PaOs3B (Pm-3m) by Meep, on r²SCAN+rVV10 => polarization extinction ratio (PER) of the wire grid at 365 nm 51.9 dB, WGP transmittance at 365 nm 55 %
Os2ScB (Cmcm) by Meep, on r²SCAN => polarization extinction ratio (PER) of the wire grid at 365 nm 48.8 dB, WGP transmittance at 365 nm 60 %